Simulation summary

Compound & Symmetry & Functional & Result \\
\hline
Na3LiZnFeO6 & C2 & r²SCAN+U & separation of the two highest valence bands in the VBM spin channel 0.06 eV \\
Mg4Pd3Ga & P4/mmm & r2SCAN meta-GGA & modulus of elasticity in shear 30.3 GPa; Young's modulus 81.4 GPa; lateral contraction ratio ν 0.34; density 6.19 g/cm³; bulk modulus −V(∂P/∂V) 86.9 GPa; AU 5.4 \\
Ag2Fe2Cl7 & P21 & r²SCAN+U+rVV10 & E_above_hull 63 meV atom⁻¹; density 3.63 g/cm³ \\
C4H3KO4 & Pbcm & r²SCAN+rVV10 & density 1.90 g/cm³ \\